DFT results

Within HSE06 on r2SCAN+rVV10 geometries, a free-standing (100) film of 6 cation layers cut from monoclinic (P21/c) HfO2 (with 2 × (O replaced by NH) on each face per 27 Å² cell) (remark: this method missed its lab check; sensitive to the arrangement of H; the k-mesh can miss a band edge) is found to have an ionisation energy I from bulk Ev (mean of top and bottom faces) of 6.83 eV.

Within r2SCAN+rVV10, a substrate-free ZrO2 film 8 cation layers thick, cut parallel to the (112) plane of the tetragonal P42/nmc crystal (indexed in a 3.6 × 3.6 × 5.2 Å basis, double-sided HCl adsorption, 3 per side per 37 Å² cell) (remark: not checked against measurements; it may have no barrier to the lower form; sensitive to the arrangement of H; only metastable; the k-mesh can miss a band edge) is found to have an ionization energy averaged over both surfaces of 8.20 eV, an electron affinity χ (two-surface average) of 4.10 eV and a calculated energy band gap (counting any surface states) of 4.10 eV.

an isolated slab with 6 metal-atom layers built from bulk P21/c Hf0.5Zr0.5O2 in the (100) orientation (alternating Hf and Zr planes, 4 H2O adsorbed per 27 Å² cell on each surface) was studied in one-shot HSE06 on r2SCAN+rVV10 orbitals and geometries (remark: not checked against measurements; some molecules are loosely bound and turn easily; sensitive to the arrangement of H; the k-mesh can miss a band edge), where its ionisation energy on the higher-vacuum-level side equals 8.50 eV, its IE (lower-E_vac face) equals 8.41 eV, its EA (higher-vacuum-level surface) equals 2.89 eV, its lower-vacuum-level-side electron affinity equals 2.81 eV and its calculated energy band gap (counting any surface states) equals 5.60 eV.